formula & space group & system & theory & remark & formation energy [eV] \\
\hline
rhombohedral Ti3TaC2 & R-3m, rhombohedral & neutral Xe interstitial (Xe_i), 24-atom host supercell, chemical potentials taken from the elemental phases & r2SCAN meta-GGA & - & 9.36 \\
orthorhombic Sc2CrSbO8 & Cmmm, orthorhombic & neutral Sc monovacancy (VSc), 24-atom host supercell, chemical potentials taken from the elemental phases & DFT (PBEsol) & doubtful & 12.19 \\
Ga4Al3P4As3 & Imm2 & neutral P vacancy (site 1 of 4), 28-atom cell, from the pure elements & DFT-LDA & doubtful: it includes the strain energy of another functional's geometry & 4.20 \\
trigonal Co7Ni2 & P-31m, trigonal & neutral Ni monovacancy (VNi), Ni-rich limit, 27-atom supercell & vdW-DF-cx & doubtful: it includes the strain energy of another functional's geometry & 2.12 \\